Computed values

Formula	Functional	Hirshfeld charge on the Ru in the first reactant [e]	H-F distance (reacting bond in the second reactant) [Å]	H-F Mayer bond order (reacting bond in the second reactant)
the gas-phase addition RuOF4 + HF → Ru(OH)F5	ωB97X-D3(BJ)	1.00	0.93	0.97